Relaxed structures from a DFT study of the aqueous half-reaction [WOCl2(OH)2(H2O)]⁻ + e⁻ ⇌ [WCl2(OH)4]²⁻

They can include metastable forms and fragments. Learned potentials proposed many of the starting structures.

A dissolved species (2 Cl, 4 H, 4 O and 1 W atoms, charge -2, triplet), relaxed in B3LYP-D4 in a continuum of water:
11
pbc="F F F"
W -0.105 -0.11 0.058
Cl 1.516 1.556 -0.802
Cl -1.727 -1.774 0.914
O -1.451 1.371 0.395
O -0.855 -0.368 -1.809
O 1.24 -1.591 -0.275
O 0.648 0.154 1.923
H -1.131 2.249 0.137
H -1.584 -1.006 -1.848
H 2.074 -1.275 -0.654
H 1.374 0.795 1.96

A dissolved species (2 Cl, 4 H, 4 O and 1 W atoms, charge -2, triplet), relaxed in B3LYP-D4 in a continuum of water:
11
pbc="F F F"
W -0.002 0 0.004
Cl 1.507 1.868 0.612
Cl -1.511 -1.867 -0.609
O -1.225 0.49 1.547
O 1.219 -0.495 -1.54
O 1.042 -1.238 1.225
O -1.043 1.244 -1.216
H -0.918 1.257 2.052
H 1.991 0.086 -1.619
H 0.71 -2.149 1.225
H -1.771 0.805 -1.681

A dissolved species (2 Cl, 4 H, 4 O and 1 W atoms, charge -2, triplet), relaxed in B3LYP-D4 in a continuum of water:
11
pbc="F F F"
W 0.106 0.034 -0.041
Cl 0.974 1.614 1.768
Cl 2.03 0.325 -1.637
O -0.732 1.668 -0.859
O -0.723 -1.236 -1.317
O 1.128 -1.386 0.949
O -1.567 -0.287 1.119
H 0.734 -1.621 1.804
H -0.227 2.033 -1.602
H -1.533 0.24 1.931
H -0.19 -1.383 -2.115

A dissolved species (2 Cl, 4 H, 4 O and 1 W atoms, charge -2, triplet), relaxed in B3LYP-D4 in a continuum of water:
11
pbc="F F F"
W 0.052 -0.252 -0.004
Cl 0.554 -2.722 -0.07
Cl 1.177 0.281 2.23
O -0.878 -0.427 -1.748
O -1.571 -0.674 1.106
O -0.455 1.738 -0.138
O 1.869 0.073 -0.798
H -0.87 -1.334 -2.093
H -1.923 0.096 1.58
H -0.128 2.231 0.63
H 2.173 0.989 -0.697

A dissolved species (2 Cl, 2 H, 3 O and 1 W atoms, charge -2, singlet), relaxed in B3LYP-D4 in a continuum of water:
8
pbc="F F F"
W 0.349 -0.282 0.013
Cl 1.132 1.289 -1.759
Cl -1.108 -1.311 1.758
O -1.241 -0.698 -1.17
O 1.708 -1.38 0.067
O 0.369 1.403 1.137
H -1.924 -1.173 -0.665
H 0.713 2.152 0.619

A dissolved species (2 Cl, 4 H, 4 O and 1 W atoms, charge -2, singlet), relaxed in B3LYP-D4 in a continuum of water:
11
pbc="F F F"
W -0.318 -0.262 -0.431
Cl -1.997 -1.512 0.946
Cl 1.256 1.391 -1.564
O -0.321 1.184 1.046
O -2.003 0.44 -1.335
O 0.183 -1.604 -1.466
O 1.685 -0.764 0.709
H 2.343 -0.099 0.435
H 1.613 -0.663 1.671
H -2.788 0.015 -0.943
H 0.348 1.874 0.931

A dissolved species (2 Cl, 2 H, 3 O and 1 W atoms, charge -2, singlet), relaxed in B3LYP-D4 in a continuum of water:
8
pbc="F F F"
W 0.016 0.23 0.338
Cl 1.781 1.676 -0.631
Cl -1.769 1.745 -0.482
O 1.296 -1.24 -0.252
O 0.082 0.413 2.069
O -1.351 -1.189 -0.17
H 2.154 -0.859 -0.505
H -2.209 -0.776 -0.367

A dissolved species (2 Cl, 2 H, 3 O and 1 W atoms, charge -2, singlet), relaxed in B3LYP-D4 in a continuum of water:
8
pbc="F F F"
W 0.468 0.101 0.163
Cl 1.723 -2.066 0.208
Cl -1.379 1.74 -0.153
O -0.8 -0.791 1.467
O 1.743 1.156 0.734
O 0.23 -0.263 -1.815
H -1.591 -0.244 1.606
H -0.395 0.369 -2.209

A dissolved species with 12 outer waters (2 Cl, 28 H, 16 O and 1 W atoms, charge -2, triplet), relaxed in B3LYP-D4 in a continuum of water:
47
pbc="F F F"
W 0.381 0.415 0.489
Cl 1.836 2.37 -0.077
Cl -1.016 -1.495 1.087
O -1.218 1.612 0.853
O -0.211 0.299 -1.462
O 1.884 -0.892 0.105
O 1 0.647 2.392
H -1.144 2.544 0.569
H -0.965 -0.295 -1.653
H 2.674 -0.53 -0.341
H 1.643 1.361 2.519
O -0.871 4.203 -0.425
H 0.081 4.079 -0.266
H -1.028 3.681 -1.251
O -2.258 1.291 3.414
H -1.88 0.476 3.807
H -1.857 1.37 2.517
O -1.208 2.53 -2.579
H -0.8 1.71 -2.183
H -0.639 2.757 -3.329
O 1.632 -0.249 -3.299
H 1.407 0.16 -4.147
H 0.91 0.016 -2.658
O -1.243 -3.351 -2.305
H -1.739 -2.516 -2.189
H -0.304 -3.115 -2.126
O -1.328 -1.064 4.76
H -1.279 -0.86 5.706
H -0.398 -1.29 4.504
O 3.82 0.381 -1.726
H 3.486 1.192 -1.301
H 3.118 0.169 -2.386
O -3.54 0.779 -0.207
H -3.941 1.579 -0.58
H -2.683 1.089 0.203
O 1.447 -2.713 -1.906
H 1.548 -2.151 -1.098
H 1.563 -2.059 -2.623
O 1.302 -1.429 4.022
H 1.221 -0.614 3.452
H 1.615 -2.1 3.377
O 2.288 -2.939 1.839
H 2.168 -2.194 1.19
H 3.246 -3.062 1.902
O -2.728 -0.947 -2.142
H -3.078 -0.321 -1.455
H -2.913 -0.524 -2.994

A dissolved species with 12 outer waters (2 Cl, 28 H, 16 O and 1 W atoms, charge -2, triplet), relaxed in B3LYP-D4 in a continuum of water:
47
pbc="F F F"
W 0.096 0.116 0.042
Cl 2.425 0.411 -0.838
Cl -2.174 -0.147 0.905
O -0.156 2.115 0.103
O -0.635 0.04 -1.86
O 0.294 -1.9 0.003
O 0.878 0.119 1.923
H 0.511 2.665 -0.366
H -1.387 -0.565 -1.958
H 1.176 -2.257 -0.211
H 1.646 0.697 2.045
O 3.168 -2.676 -0.058
H 2.973 -2.56 0.903
H 3.254 -1.763 -0.385
O 1.09 0.343 -3.905
H 0.415 0.174 -3.192
H 1.931 0.273 -3.426
O -0.301 3.216 2.615
H -0.25 2.805 1.716
H -0.879 3.983 2.495
O -0.515 -0.943 3.988
H 0.13 -1.1 4.693
H -0.006 -0.464 3.282
O -2.004 2.259 -2.83
H -2.253 2.768 -2.026
H -1.534 1.47 -2.468
O -0.481 -3.189 2.268
H -0.212 -2.713 1.437
H -0.597 -2.468 2.927
O -2.431 3.459 -0.336
H -2.176 4.393 -0.323
H -1.598 2.963 -0.101
O -2.795 -4.211 1.246
H -1.981 -3.876 1.704
H -2.768 -5.173 1.36
O 2.354 -2.188 2.562
H 1.855 -1.365 2.34
H 1.642 -2.845 2.661
O 1.739 3.564 -1.428
H 1.291 3.445 -2.305
H 2.322 2.788 -1.359
O 0.453 3.079 -3.815
H -0.471 2.932 -3.5
H 0.774 2.158 -3.959
O -1.691 -3.337 -1.251
H -2.158 -3.694 -0.467
H -0.962 -2.803 -0.852
